{"formula": "GaSb3SeTe5", "sg": "Pm", "xc": "r2SCAN+D3(BJ)", "mean distance between the gallium site and the 6 closest atoms [Å]": 2.963}
{"formula": "ordered Cs0.5Rb0.5Ga0.5In0.5O2", "sg": "P2/m", "xc": "r2SCAN", "mean distance between the gallium site and the 6 closest atoms [Å]": 2.113}
{"formula": "ordered Ga0.25Sc0.25In0.5N", "sg": "Cm", "xc": "r2SCAN", "mean distance between the gallium site and the 6 closest atoms [Å]": 2.201}
{"formula": "Ga2TaNbO8", "sg": "P2", "xc": "r2SCAN", "mean distance between the gallium site and the 6 closest atoms [Å]": 1.989}